clean (-111)-oriented monoclinic HfO2 surface, surface Hf atom (bonded to 6 O, and to O of the adsorbate; 0.8 Å below the adsorbate-free surface's top heavy atom; one of 2 alike) beside reacted hexafluoroacetylacetone (enol) (split into C5HF6O2 (on Hf) and H (on O)), areal coverage of 0.76 per square nanometer by PBEsol ΔSCF on r2SCAN+rVV10 geometries (remark: its lab check passed, but had no case like this; other products may be lower; less sure for a transition metal in a compound) => E_B(Hf 4f7/2) − E_B(substrate Hf 4f7/2) -0.14 eV